The reaction O-H* + Hf(MeCp)2Me2 → O-Hf(MeCp)Me2* + MeCpH (Hf(MeCp)2Me2 = dimethylbis(methylcyclopentadienyl)hafnium) at a full inhibitor layer of bis(dimethylamino)dimethylsilane (bound by SiMe2(NMe2)2 + H* → SiC4H12N* + C2H7N; 1.7 per nm²) on OH-terminated amorphous HfO2 (6.7 OH nm⁻²) (surface cell area 1.19 nm²) was studied in ωB97M-V//r²SCAN+rVV10 (remark: not checked against measurements; a higher saddle may lie on the way; a surface atom is drawn up, over an unknown barrier; an unconfirmed saddle; one patch of a glass that a learned potential made), where its transition-state energy relative to the separated reactants equals 2.57 eV and its ETS(inhibited) − ETS(uninhibited), each at its best site equals 2.48 eV.

gaseous InMe2(dmae)⁺ (doublet, cation of: (2-dimethylaminoethoxo)dimethylindium) was studied in ωB97X-D3(BJ), where its center–ligand internuclear distance R(In–C) equals 2.112 Å, its In-O internuclear distance equals 2.367 Å, its In-N internuclear distance equals 2.335 Å, its C–In–C valence angle equals 150 deg, its smallest C–In–N valence angle equals 102 deg and its widest angle at indium between In–C and In–N bonds equals 104 deg.

The Sn_Ga defect in GaN (net charge +1 e) was studied in PBEsol (partly with r²SCAN force constants) + T-matrix (remark: not checked against measurements; the defect's scattering is probably a little low; a weak resonance can come from the cell's size), where its ν_res for phonon scattering equals 3.7 THz.

A freestanding (111) thin film (t = 0.67 nm) of cubic Ir (space group Fm-3m) (slab of 3 atomic layers, ordered F adlayer (7.8 atoms/nm²) on the top surface, 300 K, transport along [10-1]) was studied in RPBE on rescaled r²SCAN geometries (remark: not checked against measurements), where its ballistic conductance per unit width equals 13.3 G₀/nm, its G_ballistic/A equals 1.54 ×10¹⁵ S/m², its area-normalized ballistic conductance relative to bulk equals 0.770, its fraction of bulk conductivity at the same constant scattering time equals 0.568 and its G_bal/G_bal,clean along the same crystal direction equals 0.740.

Within rev-vdW-DF2, the elementary step SiBr2I* + * → SiBrI* + Br* on tetragonal MoSi2(112) with Si termination (remark: not checked against measurements) is found to have a reaction energy for separately adsorbed reactants and products of -0.45 eV.

the transition state for diffusion of S into the Al-terminated θ-CuAl2(001) surface (1.4 S atoms/nm², between its most stable site on the surface and that 2.15 to 5 Å deep) was studied in rev-vdW-DF2, where its vertical position of S above the clean surface's outermost atoms equals -2.73 Å, its nearest-neighbor S–Al distance equals 2.35 Å, its nearest-neighbor S–Cu distance equals 2.55 Å and its atoms-in-molecules (AIM) charge of sulfur equals -1.72 e.

Within RPBE//r²SCAN+rVV10, the etch step (*Si)2GeF2 + HF(g) → (*Si)GeF3 + *SiH (HF breaking the Ge-Si back bond; once the site has reacted with 1 F2; Ge in place of the reacting Si atom) on silicon (100)-(2×1) with a single fluorine on each dimer atom (1.18 nm² supercell) (remark: r2SCAN+rVV10 missed its lab check on barriers) is found to have an energy barrier from the adsorbed state of 1.67 eV, a transition-state energy relative to the separated reactants of 1.75 eV, an activation energy of the reverse reaction of 1.57 eV and an overall barrier (largest rise from any state to a later one) of 1.75 eV.

CH3CH(CH3)CH3 adsorption on Ru/Si-terminated CsCl-type RuSi(110) was studied in r²SCAN+rVV10//rev-vdW-DF2 (remark: the same calculation in rev-vdW-DF2 missed its lab check on binding energies), where its ΔG_ads (harmonic approximation, 200 °C, 10 Pa) equals 0.55 eV, its ΔG_ads (harmonic approximation, 300 °C, 10 Pa) equals 0.77 eV and its ΔG_ads (harmonic approximation, 400 °C, 10 Pa) equals 1.00 eV.